According to r²SCAN+rVV10, the reaction O-[C3H9Si]* + Mn(iPr-amd)2 → O-Mn(iPr-amd)* + [C3H9Si]iPr-amd (Mn(iPr-amd)2 = bis(N,N'-diisopropylacetamidinato)manganese) at a full inhibitor layer of (dimethylamino)trimethylsilane (bound by SiMe3(NMe2) + H* → SiC3H9* + C2H7N; 2.8 per nm²), less one molecule per cell, on a-SiO2 with a surface OH coverage of 4.1 per nm² (in-plane cell area 1.45 nm²) (remark: not checked against measurements; a higher saddle may lie on the way; an unconfirmed saddle; one patch of a glass that a learned potential made; the slab has a lower form) has a transition-state energy (relative to the separated reactants) of 2.05 eV. According to ωB97M-V//r²SCAN+rVV10, the reaction [C6H4FN]H* + Hf(NMe2)4 → [C6H4FN]Hf(NMe2)3* + HNMe2 (Hf(NMe2)4 = tetrakis(dimethylamido)hafnium) at a full inhibitor layer of FC6H4NH2 (bound by FC6H4NH2 + OH* → C6H5NF* + H2O; 3.3 per nm²) on a-HfO2 with a surface OH coverage of 6.7 per nm² (in-plane cell area 1.19 nm²) (remark: not checked against measurements; an unconfirmed saddle; one patch of a glass that a learned potential made; other bonds change too) has a transition-state energy (relative to the separated reactants) of 0.39 eV and an activation barrier (from the adsorbed state) of 1.33 eV. At the r²SCAN+rVV10 level, H2 adsorbed on a full inhibitor layer of octylphosphonic acid (bound by OctPO3H2 → PC8H18O3* + ½ H2; 5.4 per nm²) on W (110), bare (in-plane cell area 1.48 nm²) (remark: this method missed its lab check on layers' densities and losses) shows a molecular adsorption energy (negative if bound) of -0.24 eV. According to rev-vdW-DF2//r²SCAN+rVV10, the reaction [C6H5N]H* + AlH3(NMe3) → [C6H5N]AlH2(NMe3)* + H2 (AlH3(NMe3) = trihydrido(trimethylamine)aluminium) at a full inhibitor layer of aniline (bound by aniline → C6H6N* + ½ H2; 4.5 per nm²) on clean TiN(100) (in-plane cell area 1.78 nm²) (remark: not checked against measurements; its electronic state is in doubt) has an activation barrier (from the adsorbed state) of 2.34 eV. According to rev-vdW-DF2//r²SCAN+rVV10, the reaction TiBr4 → TiBr4* (between the inhibitors) at a full inhibitor layer of butanethiol (bound by BuSH → C4H9S* + ½ H2; 5.7 per nm²), less one molecule per cell, on Ru (0001), bare (in-plane cell area 1.57 nm²) (remark: not checked against measurements; the inhibitors move aside, over an unknown barrier; the top may be a constrained point on the way into the layer) has a transition-state energy (relative to the separated reactants) of 0.48 eV. According to transition-state theory on rev-vdW-DF2//r²SCAN+rVV10, the reaction [C4H9S]* + Ru(tmm)(CO)3 → [C4H9S]Ru(tmm)(CO)2* + CO (Ru(tmm)(CO)3 = tricarbonyl(trimethylenemethane)ruthenium) at a full inhibitor layer of butanethiol (bound by BuSH → C4H9S* + ½ H2; 6.1 per nm²), less one molecule per cell, on Cu (111), bare (10 Pa gas pressure, 1.48 nm² cell) (remark: not checked against measurements; with estimated vibrations) has a log10 of the rate constant of desorption of the gaseous product in s⁻¹ (250 °C) of 10.3.